DFT results

With DFT-PBEsol, we obtain for InSbNi2O6 (R3, no. 146) a magnetic moment of 0.00 μB per atom.